How well do first-principles methods describe Na2MoTe4O12 (C2/c)?

Density
- calculated, r2SCAN: 5.08 g/cm³
- experiment: 5.086 g/cm³ (calculated from X-ray cell, X-ray diffraction)